Formula & Space group & System & Theory & Remark & Result \\
\hline
TaRu$_3$ & Pm$\bar{3}$m & - & r2SCAN & - & D(E) averaged from about 0.2 eV below to about 0.2 eV above E$_F$ 1.057 states/eV per atom; Fermi-surface average of v$_F$ 5.066 10⁵ m/s \\
FeB-type YNi (0 0 1) surface & Pnma & t$_{film}$ = 5.5 Å & PBEsol & - & D(E) averaged from about 0.2 eV below to about 0.2 eV above E$_F$ 0.584 states/eV per atom \\
PtCoO$_2$ delafossite (11$\bar{2}$0) surface & - & t$_{film}$ = 8.4 Å & PBE+U & - & D(E) averaged from about 0.2 eV below to about 0.2 eV above E$_F$ 0.345 states/eV per atom \\
strontium iron arsenide (SrFe$_2$As$_2$) & I4/mmm & - & PW91 & - & D(E) averaged from about 0.2 eV below to about 0.2 eV above E$_F$ 0.570 states/eV per atom \\
TaWMo$_2$ (0 1 0) surface & Cmm2 & t$_{film}$ = 4.6 Å & r2SCAN & - & D(E) averaged from about 0.2 eV below to about 0.2 eV above E$_F$ 0.981 states/eV per atom \\
LiPdGa$_2$ & Fm$\bar{3}$m & - & PBE & - & D(E) averaged from about 0.2 eV below to about 0.2 eV above E$_F$ 0.260 states/eV per atom; Fermi-surface average of v$_F$ 10.06 10⁵ m/s \\
FeB-type hafnium monosilicide (1 0 0) surface & Pnma & t$_{film}$ = 6.8 Å & LDA & - & D(E) averaged from about 0.2 eV below to about 0.2 eV above E$_F$ 0.459 states/eV per atom \\
RuCoSi2 & P21 & - & PBEsol & - & D(E) averaged from about 0.2 eV below to about 0.2 eV above E$_F$ 0.562 states/eV per atom; spin polarization near the Fermi level -13.84 %; maximum site-projected spin moment 0.603 Bohr magnetons \\
CdAl5 & P2/m & (001) surface, 7.2 Å film & WC & - & D(E) averaged from about 0.2 eV below to about 0.2 eV above E$_F$ 0.466 states/eV per atom \\
RuTi & - & (110)-oriented film, ca. 9 Å thick, outermost titanium exchanged for aluminum & PBEsol & - & D(E) averaged from about 0.2 eV below to about 0.2 eV above E$_F$ 0.599 states/eV per atom \\
2H-TaS2 & P63/mmc & sheet, 2 layers & WC & - & D(E) averaged from about 0.2 eV below to about 0.2 eV above E$_F$ 0.747 states/eV per atom \\
Hf2CN & P4/mmm & (110) surface, 4.5 Å film & PBEsol & - & D(E) averaged from about 0.2 eV below to about 0.2 eV above E$_F$ 0.272 states/eV per atom \\
Mn$_2$AlSb & P2$_1$ & - & r2SCAN & - & D(E) averaged from about 0.2 eV below to about 0.2 eV above E$_F$ 0.570 states/eV per atom; spin polarization near the Fermi level -23.99 %; maximum site-projected spin moment 2.964 Bohr magnetons \\
RuCoAl$_2$ & P4/mmm & - & LDA & - & D(E) averaged from about 0.2 eV below to about 0.2 eV above E$_F$ 0.584 states/eV per atom; Fermi-surface average of v$_F$ 3.757 10⁵ m/s \\
θ-TaN & P-6m2 & - & PBEsol & - & D(E) averaged from about 0.2 eV below to about 0.2 eV above E$_F$ 0.034 states/eV per atom \\
TaSi & P6$_3$/mmc & - & r2SCAN & - & D(E) averaged from about 0.2 eV below to about 0.2 eV above E$_F$ 0.761 states/eV per atom \\
La$_3$Sc (1 0 0) surface & Imm2 & t$_{film}$ = 5.4 Å & r²SCAN+D3(BJ)-ATM & - & D(E) averaged from about 0.2 eV below to about 0.2 eV above E$_F$ 1.594 states/eV per atom \\
Co$_2$AsSb (0 1 0) surface & Cm & t$_{film}$ = 5.5 Å & PBEsol & - & D(E) averaged from about 0.2 eV below to about 0.2 eV above E$_F$ 1.111 states/eV per atom \\
Ga$_2$Ta$_3$ (1 0 0) surface & P4/mbm & t$_{film}$ = 3.4 Å & PBEsol & - & D(E) averaged from about 0.2 eV below to about 0.2 eV above E$_F$ 0.991 states/eV per atom \\
delta-tungsten mononitride & P$\bar{6}$m2 & - & LDA & - & D(E) averaged from about 0.2 eV below to about 0.2 eV above E$_F$ 0.518 states/eV per atom; Fermi-surface average of v$_F$ 6.992 10⁵ m/s \\
elemental iron (Fe) & - & (001)-oriented film, ca. 8 Å thick, outermost iron exchanged for nickel & LDA & doubtful: the cells may be in different spin or electronic states, so their differences needn't come from the stated change & D(E) averaged from about 0.2 eV below to about 0.2 eV above E$_F$ 1.428 states/eV per atom \\
TaWSi4 & Cmmm & (010) surface, 12.0 Å film & PBEsol & - & D(E) averaged from about 0.2 eV below to about 0.2 eV above E$_F$ 0.439 states/eV per atom \\
SrGa$_2$Al$_2$ & C2/m & - & PBEsol & - & D(E) averaged from about 0.2 eV below to about 0.2 eV above E$_F$ 0.246 states/eV per atom \\
dhcp cobalt metal (0001) surface & P6$_3$/mmc & t$_{film}$ = 4.0 Å & PBEsol & - & D(E) averaged from about 0.2 eV below to about 0.2 eV above E$_F$ 0.780 states/eV per atom; spin polarization near the Fermi level -57.86 %; maximum site-projected spin moment 1.738 Bohr magnetons \\